First-principles data

With r2SCAN shifted to the HSE06 gap, we obtain for hexagonal AlCoS$_7$Sm$_3$ (P6$_3$, No. 173) (remark: 4f levels left out) an onset of direct absorption at 10 per μm of 3.46 eV.
With r2SCAN+rVV10, we obtain for the cubic Cu$_3$VS$_4$ (110)/pyrochlore Ca$_2$Nb$_2$O$_7$ (110) interface a work of separation of 0.44 J/m².
Calculations on p-type carriers in hexagonal B$_3$Ru$_2$ (P6$_3$/mmc, No. 194) with r2SCAN with spin–orbit coupling (remark: The undoped crystal's own electrons and holes change the coefficient by 10 μV/K or more up to 10²¹ per cm³ at 300 K, up to 10²¹ at 600 K and up to 10²¹ at 900 K, and the second set's often at heavier doping and lower temperature too. Those values hang on the overlap, and on giving electrons and holes the same relaxation time. r2SCAN can close a real gap) yield a Seebeck coefficient at 600 K (doping 1e+18 per cm³) of 4 μV/K, a Seebeck coefficient at 600 K (doping 1e+19 per cm³) of 4 μV/K and a Seebeck coefficient at 600 K (doping 1e+20 per cm³) of 4 μV/K.
Calculations on monoclinic Br$_6$CrRh (C2, No. 5) with r2SCAN+U+rVV10 yield a rms displacement along one axis at 0 K (Cr) of 0.044 Å, a rms displacement along one axis at 0 K (Rh) of 0.036 Å and a rms displacement along one axis at 0 K (Br) of 0.046 Å.
With DFT-r2SCAN, we obtain for KOsOF4 (C2/m) a field gradient Vzz (Os) of -34.7 ×10²¹ V/m² and a field gradient's asymmetry (Os) of 0.28.
With DFT-r2SCAN, we obtain for the SiO$_2$–Hf$_3$Ta interface (remark: a learned potential made the glass; the effective work function missed its lab check) a unrelaxed work of separation of 3.223 J/m².
With r2SCAN+rVV10, we obtain for triclinic selenium monosulfide (P1, No. 1) a rms displacement at 298 K (Se, a) of 0.145 Å, a rms displacement at 298 K (Se, b) of 0.156 Å, a rms displacement at 298 K (Se, c) of 0.109 Å, a rms displacement at 298 K (S, a) of 0.162 Å, a rms displacement at 298 K (S, b) of 0.159 Å and a rms displacement at 298 K (S, c) of 0.111 Å.
Calculations on A-site-ordered perovskite Cu$_3$Fe$_4$NdO$_{12}$ (temperature: 300 K) with r2SCAN+U yield a four phonon percent of heat carrying phonons scattering of 3 and a tunnelling percent of conductivity of 5.
With HSE06 with spin–orbit coupling, we obtain for rhombohedral Cd$_5$STe$_4$ (R3m, No. 160) a undoped Seebeck coefficient (a, 600 K) of -208 μV/K, a undoped Seebeck coefficient (a, 900 K) of -179 μV/K, a undoped Seebeck coefficient (c, 600 K) of -807 μV/K and a undoped Seebeck coefficient (c, 900 K) of -548 μV/K.
With r2SCAN with spin–orbit coupling, we obtain for orthorhombic Al$_5$Co$_6$Ti (Cmmm, No. 65) a magnetic anisotropy constant of 0.019 MJ/m³ and a magnetic anisotropy energy of 0.0027 meV per magnetic atom.
With DFT-r2SCAN, we obtain for InAsO4·H2O (P-1) (at 300 K) a lattice thermal conductivity within one 100 nm grain (a) of 3.2 W/(m K), a lattice thermal conductivity within one 100 nm grain (b) of 4.0 W/(m K) and a lattice thermal conductivity within one 100 nm grain (c) of 3.8 W/(m K).
With DFT-r2SCAN, we obtain for the 193Ir Mössbauer effect in monoclinic IrPdZr$_2$ (P2$_1$/m, No. 11) a quadrupole splitting (Ir) of 3.69 mm/s, a field gradient Vzz (Ir) of 23.7 ×10²¹ V/m² and a field gradient's asymmetry (Ir) of 0.28.
Calculations on monoclinic Br$_4$LiPa (C2/m, No. 12) with r2SCAN+rVV10 shifted to the HSE06 gap yield a direct absorption at 589 nm of 14 per μm.
Calculations on orthorhombic AlBS$_3$ (Cmc2$_1$, No. 36) with r2SCAN+rVV10 and r2SCAN yield a hole polaron mass of 1.8 m_e.
With r2SCAN with spin–orbit coupling, we obtain for cubic Br$_6$Cs$_2$InV (Fm-3m, No. 225) an orbital moments (spins along [−0.02 −0.02 1], V) of -0.018 μB, an orbital moments (spins along [−0.02 −0.02 1], Br) of 0.002 μB, an orbital moments (spins along [1 1 0.04], V) of -0.043 μB and an orbital moments (spins along [1 1 0.04], Br) of 0.002 μB.
Calculations on rhombohedral AuCo$_2$Si$_4$ (R-3m, No. 166) with DFT-r2SCAN yield a field gradient Vzz (Au) of -43.0 ×10²¹ V/m², a field gradient's asymmetry (Au) of 0.00, a quadrupole coupling size (Au) of 569 MHz and a highest NQR line (Au) of 284 MHz.
With DFT-r2SCAN, we obtain for monoclinic MnHC$_2$O$_3$ (P2$_1$/c, No. 14) (temperature: 300 K) a heat capacity weighted anharmonic linewidth percent of frequency of 4.1.
Calculations on Y2FeGaC (P4/mmm) with r2SCAN with spin–orbit coupling yield a magnetic anisotropy constant of 0.49 MJ/m³ and a magnetic anisotropy energy of 0.29 meV per magnetic atom.
Calculations on Nb$_\text{Ti}$ in triclinic Ca$_2$O$_{10}$Si$_2$TiZr (P-1, No. 2) with r2SCAN with HSE06 band edges (remark: further charges may be stable) yield a classical barrier to nonradiative capture (hole capture at charge 0) of 2.43 eV.
Calculations on monoclinic O$_9$Ru$_2$Sr$_3$Zn (P2$_1$/c, No. 14) with DFT-r2SCAN yield a slowest magnon speed of 17 km/s.
With DFT-r2SCAN, we obtain for 6R-tantalum diselenide a Curie Weiss temperature of 135 K.
With DFT-r2SCAN, we obtain for cubic Cu$_3$O$_{12}$Ru$_4$Sr (Im-3, No. 204) a spin wave stiffness of 382 meV Å² and an exchange stiffness of 3.7 pJ/m.
Calculations on orthorhombic Fe$_3$GaPt$_4$ (Pmmm, No. 47) with r2SCAN with spin–orbit coupling yield a magnetic anisotropy constant of 0.11 MJ/m³ and a magnetic anisotropy energy of 0.026 meV per magnetic atom.
Calculations on triclinic AgIrO$_4$ (P-1, No. 2) with DFT-r2SCAN yield a field gradient's asymmetry (Ag) of 0.62, a field gradient Vzz (Ir) of -7.08 ×10²¹ V/m², a field gradient's asymmetry (Ir) of 0.99, a quadrupole coupling size (Ir) of 140 MHz and a highest NQR line (Ir) of 80.4 MHz.
With r2SCAN with spin–orbit coupling, we obtain for rhombohedral gadolinium orthogallate (R-3c, No. 167) a magnetic anisotropy constant of 0.13 MJ/m³ and a magnetic anisotropy energy of 0.045 meV per magnetic atom.
Calculations on rhombohedral La$_2$NiSi (R3m, No. 160) with DFT-r2SCAN yield an electrons per atom (filled shells, La 5d) of 2.1, a band centre from the Fermi level (filled shells, La 5d) of -1.76 eV, an electrons per atom (filled shells, La 4f) of 0.2, a band centre from the Fermi level (filled shells, La 4f) of -1.43 eV, an electrons per atom (filled shells, Ni 3d) of 8.8 and a band centre from the Fermi level (filled shells, Ni 3d) of -2.12 eV.
Calculations on Sr$_\text{i}$ in rhombohedral As$_6$Ca$_8$Sr (R-3, No. 148) (in the growth environment that most promotes this defect) with r2SCAN+rVV10 with HSE06 band edges (remark: further charges may be stable) yield a formation energy with Fermi level at valence band top (charge +2) of -1.31 eV, a formation energy with Fermi level at valence band top (charge +1) of 0.49 eV and a formation energy with Fermi level at valence band top (charge 0) of 2.48 eV.
Calculations on the 193Ir Mössbauer effect in tetragonal Ir$_2$ThZn$_2$ (P4/mmm, No. 123) with DFT-r2SCAN yield a quadrupole splitting (Ir) of -4.25 mm/s, a field gradient Vzz (Ir) of -27.6 ×10²¹ V/m² and a field gradient's asymmetry (Ir) of 0.00.
Calculations on monoclinic Al$_2$Cu$_2$Se$_3$Te (C2, No. 5) with GW (G₀W₀@r2SCAN) yield a calculated band gap of 2.25 eV.
With DFT-HSE06, we obtain for RbAgCrBr6 (P312) a calculated band gap of 0.35 eV.
With r2SCAN+rVV10 with HSE06 band edges, we obtain for tetragonal MoSi$_2$ (101)/orthorhombic LaAsTe (001) (remark: this method failed a lab check: a barrier's change between two metals on one substrate) a hole barrier of 0.37 eV.
Calculations on single-layer Bi$_2$Te$_3$ in contact with TaN (100) with r2SCAN+rVV10 with HSE06 band edges (remark: this method failed a lab check: a barrier's change between two contacts, against spectra) yield an electron barrier of -1.139 eV and a hole barrier of 1.577 eV.